Simulation summary

1. ZrN (P63/mmc, no. 194), -1% uniaxial strain along [0001]: DFT-PBEsol electronic DOS in a window of about ±0.2 eV centered on the Fermi energy 0.250 states/eV per atom, elastic strain energy 1.826 meV per atom, uniaxial stress (tension positive) -5.144 GPa
2. ordered Ta0.5Nb0.5C (P4/mmm, no. 123): optB88-vdW electronic DOS in a window of about ±0.2 eV centered on the Fermi energy 0.338 states/eV per atom, Fermi-surface average of vF 8.615 10⁵ m/s